Task: estimate the r2SCAN+rVV10 result for an Al atom (in C2H6Al; bonded to 2 C, and to 2 O of the surface) of reacted AlMe3 (split into C2H6Al (on O) and CH3 (on Al)) on amorphous Al₂O₃ surface with OH at an areal density of 7.2 nm⁻² (areal coverage of 0.90 per square nanometer) (remark: one small patch, and a learned potential made the glass; the surface is metastable, as it has a lower form; other products may be lower).
Answer: shortest bond length Al-C 1.96 Å, longest bond length Al-C 1.97 Å, shortest bond length Al-O (to the surface) 1.89 Å, longest bond length Al-O (to the surface) 1.94 Å and height above the adsorbate-free surface's top heavy atom 0.0 Å

Q: What does optB88-vdW//rev-vdW-DF2 give for the cyclo[CH₂CH₂CH₂CH₂CHCH] surface species on cobalt (0001) (remark: the same calculation in rev-vdW-DF2 missed its lab check)?
A: The adsorption energy (negative if bound) is -0.99 eV and the formation energy (against CH4(g) and H2(g)) is 4.23 eV.

Q: What does PBEsol on r2SCAN geometries give for a substitutional Au impurity at the Al site in Al₂Cu in I4/mcm (chemical-potential range limited by precipitation of the pure elements or by vacancies forming spontaneously, without other compounds as competing phases) (remark: not checked against measurements)?
A: The solution energy (Cu-rich, Au from bulk Au) is -0.21 eV and the solution energy (Al-rich, Au from bulk Au) is 0.05 eV.

Task: estimate the DFT (r2SCAN) result for O interstitial in amorphous In-Ga-O (In:Ga = 3:1) (charge -1, with O bonded to In at 2.10 Å, In at 2.14 Å, In at 2.20 Å, In at 2.39 Å) (remark: a learned potential made the glass).
Answer: Bader charge of that O -1.30 e